| Formula | Symmetry | System | Theory | Remark | Result |
|---|---|---|---|---|---|
| Ag₂F₆Ir | P3̄1m | lead-on-silver substitution, 1 out of 6 | HISS | - | total spin moment per cell 2 μ_B; maximum atom-resolved spin moment 0.434 μ_B |
| AgAlO₄Zn₂ | I4̄2m | nitrogen-on-oxygen substitution, 1 out of 20 | r2SCAN+D3(BJ)-ATM | - | total spin moment per cell 1 μ_B; maximum atom-resolved spin moment 0.392 μ_B |
| tetragonal BaO₃Ti | - | magnesium-on-titanium substitution, 12.5% Mg substitution | DFT-PBEsol | doubtful: the moment doesn't fit the electron count, so bands are partly filled on this k-mesh | total spin moment per cell 0.892 μ_B; maximum atom-resolved spin moment 0.035 μ_B |
| Rb3KS2 | P-4m2 | P substituting for S, 1 in 8 | DFT-PBEsol | - | total spin moment per cell 1 μ_B; maximum atom-resolved spin moment 0.709 μ_B |
| Li₂MgSi | F4̄3m | lead-on-lithium substitution (next to 4 Li and 4 Si), 1 out of 32 | TASK | doubtful | total spin moment per cell 0.238 μ_B; maximum atom-resolved spin moment 0.024 μ_B |
| F₆Rb₃Sb | R3 | hafnium-on-antimony substitution, 1 out of 4 | vdW-DF2 | doubtful | total spin moment per cell 0.001 μ_B; maximum atom-resolved spin moment 0.000 μ_B |
| La₃O₇Ta | P1̄ | nitrogen-on-oxygen substitution (site 6 of 7), 1 out of 28 | r2SCAN+D3(BJ) | - | total spin moment per cell 1 μ_B; maximum atom-resolved spin moment 0.706 μ_B |
| ordered MnClBr₀.₅I₀.₅ | Cm | neutral manganese interstitial, 24-atom simulation cell | vdW-DF-cx | doubtful: the moment doesn't fit the electron count, so bands are partly filled on this k-mesh | total spin moment per cell 4.213 μ_B; maximum atom-resolved spin moment 4.383 μ_B |
| Cu₂MnS₄Si | I4̄2m | aluminum-on-silicon substitution, 1 out of 5 | DFT-PBEsol | - | total spin moment per cell 24 μ_B; maximum atom-resolved spin moment 4.065 μ_B |
| Br₆PbRb₄ | R3̄c | gallium-on-lead substitution, 1 out of 4 | r2SCAN+rVV10 | - | total spin moment per cell 1 μ_B; maximum atom-resolved spin moment 0.388 μ_B |
| CuCrGeS4 | C2/m | neutral Ge vacancy, 28-atom cell | PBEsol+U | doubtful: the moment doesn't fit the electron count, so bands are partly filled on this k-mesh | total spin moment per cell 1.1 μ_B; maximum atom-resolved spin moment 3.065 μ_B |
| O₄PbU | Pbcm | gallium-on-lead substitution, 1 out of 4 | LDA+U | - | total spin moment per cell 1 μ_B; maximum atom-resolved spin moment 0.417 μ_B |
| AlGa₆N₇ | R3m | silicon-on-nitrogen substitution (site 1 of 7), 4.76% Si substitution | DFT-PBEsol | doubtful: the moment doesn't fit the electron count, so bands are partly filled on this k-mesh | total spin moment per cell 0.750 μ_B; maximum atom-resolved spin moment 0.161 μ_B |
| chalcopyrite As₂GeMg | - | tantalum-on-germanium substitution, 1 out of 8 | DFT-r2SCAN | - | total spin moment per cell 1 μ_B; maximum atom-resolved spin moment 0.487 μ_B |
| CsNa₂SbSe₄ | I4̄2m | neutral cesium-site vacancy, 32-atom simulation cell | DFT (LDA) | doubtful | total spin moment per cell 0.461 μ_B; maximum atom-resolved spin moment 0.037 μ_B |
| CsH₂O₂P | Pnma | silicon-on-phosphorus substitution, 1 out of 8 | r2SCAN+rVV10 | - | total spin moment per cell 1 μ_B; maximum atom-resolved spin moment 0.239 μ_B |
| Cs₂H₆InNa | Fm3̄m | neutral indium-site vacancy, 40-atom simulation cell | DFT-r2SCAN | doubtful | total spin moment per cell 1 μ_B |
| CdSeTe₅Zn₅ | P3m1 | iodine-on-selenium substitution, 1 out of 4 | r2SCAN+rVV10 | doubtful: the moment doesn't fit the electron count, so bands are partly filled on this k-mesh | total spin moment per cell 0.778 μ_B; maximum atom-resolved spin moment 0.042 μ_B |
| B₂O₆RaSn | R3̄ | neutral tin-site vacancy, 40-atom simulation cell | r2SCAN+D3(BJ)-ATM | - | total spin moment per cell 4 μ_B; maximum atom-resolved spin moment 0.370 μ_B |
| Ba₄NO₅Sr₂ | C2 | near pair | DFT-HSE06 | - | total spin moment per cell 2 μ_B; maximum atom-resolved spin moment 0.952 μ_B |
| Cl₄F₂K₂Ru | C2/m | calcium-on-potassium substitution, 1 out of 8 | DFT-PBEsol | - | total spin moment per cell 7 μ_B; maximum atom-resolved spin moment 1.159 μ_B |
| Heusler Co₂GeMn | - | iridium-on-manganese substitution, 12.5% Ir substitution | DFT-PBEsol | - | total spin moment per cell 38.01 μ_B; maximum atom-resolved spin moment 3.007 μ_B |
| AlH₆IO₄ | C2/c | sulfur-on-iodine substitution, 1 out of 4 | r2SCAN+D3(BJ)-ATM | - | total spin moment per cell 1 μ_B; maximum atom-resolved spin moment 0.606 μ_B |
| F₆PbRe | R3̄ | neutral fluorine interstitial, 32-atom simulation cell | DFT-PBEsol | - | total spin moment per cell 11 μ_B; maximum atom-resolved spin moment 1.564 μ_B |